First-principles data

compound & space group & system & measured & functional & remark & result \\
\hline
cubic In3AlAs4 & P-43m & - & - & PET-MAD-S 1.6 (machine-learned potential) & - & mean atomic volume 26.9 Å^3/atom \\
monoclinic Ta2LiKO6 & C2 & neutral vacant Ta site (VTa) (site 2 of 2), 30-atom cell, from the pure elements & - & GGA-PBEsol & - & E_f 16.35 eV \\
orthorhombic MoW(010) surface & Cmmm & 4.5 Å film & - & PW91 & doubtful & density of states within about 0.2 eV of the Fermi energy 1.022 states/eV per atom \\
rhombohedral NbTa3Li4O12 & R3 & - & - & SevenNet-l3i5+D3(BJ) (machine-learned potential) & - & GH 64.82 GPa; Young's modulus E in the Hill approximation 165.2 GPa; maximum zone-centre vibrational frequency of the computational cell 898.4 cm^-1; E_mix (ref. LiNbO3 and LiTaO3, both R3c) 1.538 meV per atom; VRH Poisson's ratio 0.275; polycrystalline longitudinal sound velocity 5.596 km/s \\
Ta2PdTeS2Se3 & - & 2D sheet & - & GGA-PBEsol & doubtful & WF 5.05 eV \\
TiSi & - & (010) slab, about 10 Å thick, with Hf for the outermost Ti & - & WC & - & computed band gap 0.00 eV \\
InGaSe2 & - & Pb substituting for In in a sheet, 1 in 8 & - & HSE06@PBE & - & computed widest gap in the density of states around EF 0.780 eV; computed ε(lowest unoccupied) − ε(highest occupied) 0.728 eV; total spin magnetic moment of the cell 1 Bohr magnetons; highest spin magnetic moment among all atomic sites 0.140 Bohr magnetons \\
delafossite CuYO2 & R-3m & substitutional Pb on the Cu site (PbCu), 1 in 7 & - & LDA+U & - & total spin magnetic moment of the cell 0.988 Bohr magnetons; highest spin magnetic moment among all atomic sites 0.369 Bohr magnetons \\
Zr3C2 & R-3c & (0001) surface, 8.0 Å film & - & GGA-PBEsol & - & density of states within about 0.4 eV of the Fermi energy 0.869 states/eV per atom \\
rock-salt MgSe & Fm-3m & neutral interstitial Cu atom (Cu_{i}), 54-atom cell & - & r²SCAN & - & largest host-atom relaxation distance 0.248 Å \\
Ga3AsSb2 & P3m1 & - & - & PET-OMat-S (machine-learned potential) & - & mean atomic volume 28.0 Å^3/atom \\
trigonal Si2CGe & P3m1 & neutral antisite Ge on the Si sublattice (GeSi) (3-fold site), 36-atom cell, from the pure elements & - & SevenNet-0 (machine-learned potential) & doubtful: it relaxed to a cell whose proportions differ from the given one's by over 8% & E_f -0.12 eV \\
ZrHf2S4Te2 & - & neutral vacant Hf site (VHf) in a sheet, 36-atom cell & - & HSE06@PBE & - & valence band maximum below the vacuum level 6.18 eV \\
orthorhombic Co2Mn2N & Cmmm & - & - & HSE03 & - & highest spin magnetic moment among all atomic sites 2.848 Bohr magnetons \\
NiB & Cmcm & neutral Ni vacancy, 24-atom cell, B-rich & - & r²SCAN & doubtful: it includes the strain energy of another functional's geometry & E_f 1.34 eV \\
rhombohedral NiSi2 & R-3m & under -2% of biaxial strain in the (111) plane & - & r²SCAN & - & density of states within about 0.4 eV of the Fermi energy 0.271 states/eV per atom \\
monoclinic W4Ti(001) surface & C2/m & 8.2 Å film & - & PW91 & - & density of states within about 0.2 eV of the Fermi energy 0.973 states/eV per atom \\
cubic AgAl3(111) surface & Pm-3m & 4.7 Å film & - & EAM (force field) & - & surface energy 0.97 J/m2 \\
zinc-blende SiGe & - & substitutional Al on the Si site (AlSi), 1 in 16 & - & PET-MAD-S 1.6 (machine-learned potential) & - & ΔE_sub 0.07 eV \\
2H-AlN(10-10) surface & - & 5.4 Å film & bulk AlN (wurtzite, P63mc): band gap 6.2 eV (298 K) & HSE06@PBE & - & computed direct gap Eg,dir 3.917 eV \\
antifluorite Mg2Sn & Fm-3m & (111) surface, 15.6 Å film & - & GGA-PBEsol & - & conduction band minimum below the vacuum level 3.19 eV \\
tetragonal SiO2(110) surface & I-4 & 18.8 Å film & SiO2 (amorphous): mean surface energy 0.259 J/m² (296 K, surface enthalpy, dried precipitated silica gel, heat of solution calorimetry) & GGA-PBE & - & surface energy 1.59 J/m2 \\
monoclinic Al2Ga4As5N & Pm & substitutional Hg on the Ga site (HgGa) (site 2 of 4), 1 in 8 & - & r²SCAN & - & ΔE_sub 1.95 eV \\
orthorhombic NbTiHfN3 & Imm2 & neutral vacant N site (VN) (site 2 of 3), 30-atom cell, from the pure elements & - & r²SCAN & doubtful: it includes the strain energy of another functional's geometry & E_f 2.97 eV \\
tetragonal InSc2N3 & I4/mmm & substitutional O on the N site (ON) (next to 4 In and 2 Sc), 1 in 15 & - & GGA-PBE & - & ΔE_sub -2.54 eV \\
tetragonal SiC7 & P-42m & neutral interstitial H atom (H_{i}), under +0.8% of biaxial strain in the (001) plane, 32-atom cell & - & mBJ & - & total spin magnetic moment of the cell 1 Bohr magnetons; highest spin magnetic moment among all atomic sites 0.399 Bohr magnetons \\
HfSTe & - & Bi substituting for Te in a sheet, 14.3% Bi & - & RPBE & - & density of states within about 0.4 eV of the Fermi energy 0.294 states/eV per atom \\
alpha-InCuSe2(110) surface & - & 8.3 Å film & - & PET-MAD-S 1.6+D3(BJ) (machine-learned potential) & - & surface energy 0.56 J/m2 \\
monoclinic SnHf2GeO8 & Pm & - & - & SCAN & - & hole eff. mass (directional harmonic avg.) 2.721 m₀ \\
Mg3HgSTe3 & P3m1 & (11-20) surface, 8.9 Å film & - & GGA-PBEsol & - & valence band maximum below the vacuum level 5.49 eV \\
InAl3N2AsP & Pm & - & - & r²SCAN & - & density of states within about 0.4 eV of the Fermi energy 0.070 states/eV per atom \\
rock-salt NbC & Fm-3m & (001) surface, 13.3 Å film & NbC (Fm-3m): work function 3.8 eV & DFT-LDA & - & WF 4.03 eV \\